{"formula": "hexagonal Ti5Si3", "sg": "P63/mcm", "case": "point defect Fe_Ti (15-fold site), sublattice concentration 1/20", "xc": "MVS", "density of electronic states g(E) within roughly 0.4 eV on either side of the Fermi level [states/eV per atom]": 0.704, "M_tot per cell [μB]": 0.025, "largest local magnetic moment (spin contribution) [μB]": 0.044}
{"formula": "LaTi2Zn9", "sg": "C2/m", "case": "neutral Zn vacancy (6-fold site), 36-atom cell", "xc": "HISS", "density of electronic states g(E) within roughly 0.4 eV on either side of the Fermi level [states/eV per atom]": 0.298, "spin polarization near E_F [%]": 0.28, "M_tot per cell [μB]": 11.86, "largest local magnetic moment (spin contribution) [μB]": 1.484}